Crystal  Space group  System  measured  Functional  Remark  Result
Li8HfO6  #148  biaxially strained by +2% in the (0001) plane  -  PBE  -  lattice constant a 5.602 Å; lattice constant c 15.30 Å; density 3.953 g/cm³; mean distance to the nearest neighbour 1.970 Å; shortest distance from O to its first shell of neighbours 1.928 Å; longest distance from O to its first shell of neighbours 2.145 Å
Ti2NbMoS8  #12  biaxially strained by +1% in the (100) plane  -  GFN1-xTB (tight binding)  -  density of states within about 0.4 eV of the Fermi level 0.939 states/eV per atom
ZrPd4AuZn2  R-3m  -  -  PET-MAD-S 1.6 (machine-learned potential)  without LO-TO splitting  highest zone-center phonon frequency 188 cm-1
Ag3Zn  Pm-3m  on the lattice of Hg3Zn  -  PBE  -  density of states within about 0.2 eV of the Fermi level 0.308 states/eV per atom
YInSnMoS8  #119  3 GPa  -  PBE  -  theoretical band gap 0.0 eV
ZrGeSi2O8  #5  -  -  PBEsol  doubtful  hole mass (harmonic mean over directions) 3.121 m_e
K2PtSi2  #164  -  -  r²SCAN  -  volume 37 Å³/atom
Pb2SnCd2S5  #160  -  -  PET-MAD-S 1.6 (machine-learned potential)  -  formation energy -0.7 eV/atom
ZnTaO3  #221  -  -  vdW-DF  -  Poisson's ratio (Hill average) 0.351; longitudinal speed of sound in a polycrystal 6.043 km/s; transverse speed of sound in a polycrystal 2.892 km/s; elastic Debye temperature 412.6 K
LaAgO2  #166  5 GPa  -  LDA  -  volume 18 Å³/atom
ordered Hf1.5Ti0.5NbN3  #164  -  -  MACE-MPA-0 (machine-learned potential)  -  volume 11 Å³/atom
oldhamite (CaS)  -  -1% uniaxial strain parallel to [001]  unstrained CaS (NaCl structure, Fm-3m): smallest direct gap 5.34 eV (2 K, at X)  PBE  -  theoretical smallest direct gap 3.150 eV